First-principles data

Formula; Symmetry; Case; Method; Remark; Result
the aqueous cleavage of the Ge-Si bond of Ge(SiH3)(OH)F-SiH3 (a cluster model of SiGe) by F⁻; -; 3 further explicit waters, etchant at 1 mol/L, associative path; r2SCAN-D4/SMD//B3LYP-D4; "this method missed its lab check; the change with temperature is unreliable; B3LYP-D4 and ωB97M-V disagree, so the saddle may be misplaced; ωB97M-V's barriers for Ge and SiGe are far above those from measured etch rates"; log10 of the Eyring rate per bond in s⁻¹ (80 °C, 1 mol/L of etchant) -7.4
short-circuited RuAl(001)/Ga0.67Sc0.33N(0001)/RuAl(001) capacitor with a wurtzite film and Al-terminated electrodes; -; 8 cation planes thick, ordered alloy with zigzag chains of the rarer cation, CsCl-type RuAl strained to fit the film, abrupt single-domain model, at the interface that the polarization points toward; r2SCAN+rVV10; not checked against measurements; "areal density of contacts from the film's N to the electrode's Al 1.2 per nm²; shortest length of contacts from the film's N to the electrode's Al 2.18 Å; mean length of contacts from the film's N to the electrode's Al 2.18 Å; areal density of contacts from the film's Ga to the electrode's Al 11.7 per nm²; shortest length of contacts from the film's Ga to the electrode's Al 2.56 Å; mean length of contacts from the film's Ga to the electrode's Al 2.73 Å"
amorphous In-Zn-O with In:Zn = 5:1; -; "Zn atom (bonded to 4 O; 3.84 Å from the defect) at an O vacancy (charge 0; the missing O was bonded to 3 In and 1 Zn; nearest metals In at 2.1 Å, Zn at 2.1 Å, In at 2.1 Å, In at 2.4 Å and In at 3.8 Å)"; LAK on r2SCAN geometries; "such values missed their lab check; a learned potential made the glass; it may ionize in a larger cell"; quadrupole coupling C_Q of ⁶⁷Zn -22.4 MHz
NH3-assisted hydrolysis of the Si–N bond in the silicon nitride cluster model Si(NH2)2F-N(SiH3)2 in aqueous solution; -; associative pathway, 3 additional explicit waters, etchant concentration 1 mol/L; ωB97M-V/SMD//B3LYP-D4; this method missed its lab check; "electronic energy of the third intermediate relative to the separated reactants (adduct) -84.7 kJ/mol; electronic energy of the fourth transition state relative to the separated reactants (H transfer) -30.4 kJ/mol; electronic energy of the fourth intermediate relative to the separated reactants (adduct) -36.4 kJ/mol; electronic energy of the fifth transition state relative to the separated reactants (Si-O forms) -29.6 kJ/mol; electronic energy of the fifth intermediate relative to the separated reactants (adduct) -124.0 kJ/mol; electronic energy of the sixth transition state relative to the separated reactants (H transfer) -53.4 kJ/mol"
Mg3CdTe4; P-43m, #215; Pd atom occupying a Cd lattice site (PdCd), atomically ordered alloy, growth limit most favourable to defect formation, palladium and cadmium chemical potentials of -0.45 and -0.74 eV, respectively, measured from the elements; r2SCAN+rVV10 with HSE06 band edges; "an unsure finite-size correction; not checked against measurements"; formation energy with Fermi level at valence band top (charge +3) 2.13 eV
O vacancy near the interface of SiO2 on Si3N4 (model 2); -; 2-coordinated site (all Si) in amorphous SiO2, 5.4 Å away from interface 1; HSE06; "one site in one model; one charge is only metastable; the carrier is trapped on other atoms nearby; its rebonding leaves an atom further out short of a bond; this method missed its lab check; includes rebonding"; "vertical level above valence band of amorphous Si3N4 (charge +1 to 0) 4.13 eV; relaxation energy after the vertical transition (charge +1 to 0) 4.37 eV; mass-weighted displacement ΔQ between the charge states (+1/0) 16.9 amu^½ Å"
•C≡Si_3 centre near the polar-face 4H-SiC/SiO2 interface; -; 0.8 Å into the 4H-SiC from interface 2, the C face, (000-1), of 4H-SiC against SiO2, total charge 0, reaction: C• + H2S → C-SH + H; LC-ωPBE; "one path at one site in one model; the bonds that change differ from those named; the end is hardly a minimum; not checked against measurements"; "reverse barrier 0.09 eV; reaction energy (final less initial state) 2.18 eV"
the reaction AlH2I* → AlHI* + H* on Al-terminated D023-ZrAl3(110); -; -; harmonic transition-state theory on r2SCAN+rVV10//rev-vdW-DF2; the same calculation in rev-vdW-DF2 missed its lab check on barriers; "log10 of the forward rate constant in s⁻¹ (200 °C) 9.3; log10 of the forward rate constant in s⁻¹ (300 °C) 10.0; log10 of the forward rate constant in s⁻¹ (400 °C) 10.6; log10 of the backward rate constant in s⁻¹ (300 °C, per site at unit coverages) 11.6; log10 of the reaction probability per collision from the gas (300 °C) 0.0"
Ti2AlN; P63/mmc, #194; Mg_i diffusion; r2SCAN; "not checked against measurements; a structure wasn't relaxed in its final electronic state"; "migration barrier (within the (001) plane) 0.40 eV; upper bound on the migration barrier (in all three dimensions) 7.30 eV; solution energy at the highest saddle (against bulk Mg) 3.65 eV"
reaction Mo(CH2CHCH2)Cp(CO)2* → MoCp(CO)2* + CH2CHCH2* on Mo(321) precovered with 1.8 CH2CHCH2 per nm²; -; 1.67 nm² surface supercell; optB88-vdW//rev-vdW-DF2; "the same calculation in rev-vdW-DF2 missed its lab check on clean surfaces' barriers; the layer rearranges into a higher form than its reference, and a lower one may exist; an adsorbate's ring lies on the surface, and has nearly left its metal; the barrier may be far too high, as the path may not begin at the reactant's lowest pose; the search may have missed a lower arrangement of the layer; the saddle is mainly another motion than the bond's breaking"; activation barrier from the adsorbed reactant 0.99 eV
tetragonal (P42/nmc) HfO2 with Y on 6.25% of the cation sites and Mo on 3.12% of the cation sites; -; stress-free, one quasi-random Hf29Y2MoO64 cell; HSE06; "not checked against measurements; the tetragonal cell is distorted, and is tetragonal only on average"; "shortest edge of the pseudocubic cell 5.080 Å; middle edge of the pseudocubic cell 5.092 Å; longest edge of the pseudocubic cell 5.205 Å"
c-boron nitride; -; Be atom occupying a B lattice site next to the N vacancy (BeB–VN), charge +1, spin 1/2, about C3v symmetry, nucleus: B with 4 N at 1.55 to 1.57 Å, 2.57 Å from the atom with the most spin, mean of 3 alike, the lower in isotropic coupling's size of 2 such; r2SCAN on HSE06 geometries; the sign means little, as η is near 1; quadrupole coupling eQVzz/h of ¹¹B 0.33 MHz
gaseous In(hfac); -; name: (hexafluoroacetylacetonato)indium; G0W0@ωB97X-D3(BJ)//ωB97X-D3(BJ); not checked against measurements; "binding energy of occupied level 26 (counted from the highest, with levels of like energy grouped) 38.3 eV; binding energy of occupied level 27 (counted from the highest, with levels of like energy grouped) 41.0 eV"
transition state for the gas-phase protolysis reaction SiH3N(CH3)2 + CH3C(O)OH → SiH3OC(CH3)(O) + HN(CH3)2; -; on the singlet potential energy surface; ωB97X-D3(BJ); -; "magnitude of the imaginary frequency 790 cm-1; total Hirshfeld charge on the first reactant's atoms 0.19 e"
diamond cubic Si; Fd-3m; Te on Si's site next to a vacancy of Si, charge 0, spin 1, about C3v symmetry, nucleus: Si with 4 Si at 2.36 Å, 3.95 Å from the atom with the most spin, mean of 3 alike; DD-PBE0 on HSE06 geometries; "the ground state is unsure; the isotropic part lacks core polarization"; "isotropic ²⁹Si hyperfine coupling a -8.32 MHz; axial ²⁹Si hyperfine coupling b (A∥ = a + 2b) -1.53 MHz"
HfO2:Sn (Pca2₁, Sn on 6.25% of cation sites); -; biaxially strained (0%) (001) film, single Hf30Sn2O64 SQS, coherent polarization reversal by exchange of the polar and nonpolar spacer layers; HSE06 on r2SCAN+rVV10 geometries; not checked against measurements; switching barrier 75.7 meV per formula unit
non-crystalline InGaZnO4; -; "H atom (neighbours Zn at 1.61 Å (which has 2 O), Zn at 1.65 Å (3 O); nearest O at 2.50 and 2.52 Å) at an O vacancy holding one H (charge -1; as H on metal; the missing O was bonded to 2 In and 2 Zn; nearest metals Zn at 1.8 Å, Zn at 2.0 Å, In at 2.1 Å, In at 2.6 Å and Zn at 3.8 Å)"; r2SCAN; "such values missed their lab check, which had only other elements; a learned potential made the glass; it may ionize in a larger cell; metals trap two of the electrons, and in HSE06 such forms are almost never as stable as charge +1"; "quadrupole coupling C_Q of ²H 0.091 MHz; field-gradient asymmetry η 0.11"
amorphous SiO2 bearing 4.1 OH groups per square nanometer; -; "C atom (in a molecule with no bond to the surface; bonded to 3 H and N) of intact adsorbed MeNH2, θ = 0.69 nm⁻²"; HSE06 ΔSCF on r2SCAN+rVV10 geometries; "not checked against measurements; one small patch, and a learned potential made the glass; the surface is metastable, as it has a lower form"; core-level C 1s binding-energy shift (relative to C bonded to 3 H and N in gaseous MeNH2) 0.14 eV
reaction Ir(C2H4)2(acac)(g) + 7/2 O2(g) → Ir(s) + 9 CO(g) + 15/2 H2(g); -; acac: acetylacetonate; r2SCAN+rVV10//rev-vdW-DF2; this method missed its lab check, putting depositions too far uphill; "electronic reaction energy -1.38 eV; reaction free energy with each gas at 1 bar (200 °C) -11.29 eV; reaction free energy with each gas at 1 bar (300 °C) -12.97 eV; reaction free energy with each gas at 1 bar (400 °C) -14.65 eV"
amorphous In-Ga-O with In:Ga = 3:1; -; "O atom (bonded to 2 In and 1 Ga; 3.05 Å from the defect) at interstitial H (charge -1; as H on metal; nearest metals In at 1.7 Å, In at 2.0 Å, In at 3.0 Å, In at 3.3 Å and In at 3.4 Å)"; r2SCAN; "such values missed their lab check; a learned potential made the glass; usually not the lowest form at this charge"; "quadrupole coupling C_Q of ¹⁷O 4.77 MHz; field-gradient asymmetry η 0.49"
clean adatom-covered Ge(111)-(2×2) surface; -; "reaction Si4H10(g) → Si2H5* + Si2H5* (dissociative adsorption; Si2H5 goes to the Ge rest atom and Si2H5 to the Ge adatom) at an adatom and the nearest rest atom (bare Ge and bare Ge), surface cell area 1.66 nm²"; r2SCAN+rVV10; this method missed its lab check on barriers; "activation barrier (from the adsorbed state) 0.64 eV; transition-state energy (relative to the separated reactants) 0.07 eV; reverse barrier 1.61 eV; overall barrier (largest rise from any state to a later one) 0.64 eV"
clean Rh(111); -; "Cl atom (in Cl3MoO; bonded to Mo, and to 2 Rh of the surface) of the adsorbed product of the step MoOCl4 → MoOCl3* + Cl*, θ = 1.01 nm⁻²"; RPBE ΔSCF on r2SCAN+rVV10 geometries; "its lab check passed, but had no case like this; the product may have lower forms"; core-level Cl 2p3/2 binding energy (from the Fermi level, calibrated to one measured line) 198.62 eV
tetragonal rutile tin dioxide; -; H atom occupying an O lattice site (HO), defect charge of +1; HSE06 (partly with r2SCAN force constants) + T-matrix; "not checked against measurements; the defect's scattering is probably a little low; a charged defect's resonance can depend on the cell's size"; lowest resonant phonon-scattering frequency (sharp or broad, from the scattering phase shifts) 2.0 THz
hexagonal La2O3; P-3m1; Y on La's site next to interstitial H, charge 0, spin 1/2, about Cs symmetry, nucleus: O with 4 La at 2.35 to 2.43 Å and 1 H at 2.48 Å, 2.48 Å from the atom with the most spin; HSE06; this charge is never the stable one; "isotropic ¹⁷O hyperfine coupling a -11.0 MHz; axial ¹⁷O hyperfine coupling b (A∥ = a + 2b) -9.17 MHz; quadrupole coupling eQVzz/h of ¹⁷O -0.37 MHz; field-gradient asymmetry η 0.81; net spin on the atom (in its Voronoi cell) 0.051 electrons; net s spin on the atom (in its PAW sphere) 0.002 electrons"
a-In–Ga–Zn–O with cation ratio In:Ga:Zn = 3:2:1; -; "O atom (bonded to 3 In and 1 Zn; 2.94 Å from the defect) at an O vacancy with one H 2.0 Å away (charge -1; as H on metal; the missing O was bonded to 3 In and 1 Ga; the metals nearest to the vacant site are Ga at 1.8 Å, In at 1.8 Å, In at 2.2 Å, In at 2.4 Å and Ga at 3.8 Å)"; r2SCAN; "such values missed their lab check; a learned potential made the glass; it may ionize in a larger cell; metals trap two of the electrons, and in HSE06 such forms are almost never as stable as charge +1"; "quadrupole coupling C_Q of ¹⁷O 3.93 MHz; field-gradient asymmetry η 0.28"
cyclo[C(CH3)(SiI3)CHCHCHCH](ads) → MeCp(ads) + SiI3(ads) on ScSi(010), Sc/Si-terminated, axes c < a < b; -; -; harmonic transition-state theory on optB88-vdW//rev-vdW-DF2; "the same calculation in rev-vdW-DF2 missed its lab check on barriers; it probably has a faster way to split; only an estimate, as no saddle converged; a reactant or product has no intact minimum"; log10 of the backward rate constant in s⁻¹ (300 °C, per site at unit coverages) -17.0
complex of one oxygen vacancy and 2 hydrogen atoms near the interface of Al2O3 on the cation-terminated In0.5Ga0.5As(001) surface; -; interface 1 (cation-terminated upper (001) face of In0.5Ga0.5As under Al2O3), 0.1 Å into In0.5Ga0.5As; HSE06; "one site in one model; one charge is only metastable; this method missed its lab check"; transition level above valence band of In0.5Ga0.5As (+2/+1) 0.89 eV
gas-phase reaction Hf(MeCp)2(CH3)2 + Si(NH2)4 → Hf(MeCp)(CH3)2(NH2) + Si(NH2)3(cyclo[C(CH3)CHCHCHCH]); -; "second reactant: a molecular model of an amino group; surface modeled: silicon nitride"; ωB97X-D3(BJ); -; "reaction entropy at 298 K and 1 bar 70.9 J/(mol K); zero-point contribution to the reaction enthalpy -15.1 kJ/mol"
Cu; Fm-3m; randomly placed Ti atoms on Cu sites, 5.8 per 100 lattice sites; r2SCAN on PBEsol geometries; -; density of states at the Fermi level 0.40 states/(eV atom)
reaction Hf(NH3)Cp2Cl* → HfCp2Cl* + NH3* on Hf/N-terminated HfN(100); -; -; r2SCAN+rVV10//rev-vdW-DF2; this method puts whole depositions too far uphill; reaction energy (each species adsorbed separately) -1.65 eV
amorphous Ga-Zn-O with Ga:Zn = 1:1; -; "O atom (neighbours Ga at 1.83 Å (which has 4 O), Ga at 1.86 Å (4 O), Zn at 2.09 Å (3 O); 3.44 Å from the defect) at an O vacancy holding one H (charge 0; as H on metal; the missing O was bonded to 1 Ga and 3 Zn; nearest metals Zn at 1.8 Å, Ga at 1.9 Å, Zn at 1.9 Å, Zn at 2.0 Å and Zn at 3.7 Å)"; LAK on r2SCAN geometries; "a learned potential made the glass; it may ionize in a larger cell; this form is never the stable one in HSE06"; "net s spin on the atom (in its PAW sphere) 0.009 electrons; net p spin on the atom (in its PAW sphere) 0.037 electrons"
wurtzite aluminum nitride; -; Ca atom occupying an Al lattice site next to the N vacancy (CaAl–VN), spin-polarized, total moment 0 μB at charge state 0 and 1 μB at charge state -1; HSE06; such energies were too low in their lab check; "vertical emission energy if radiative (electron capture at charge 0) 0.19 eV; vertical photoionization energy (electron release from charge -1) 1.80 eV; vertical emission energy if radiative (hole capture at charge -1) 3.79 eV; vertical photoionization energy (hole release from charge 0) 5.40 eV"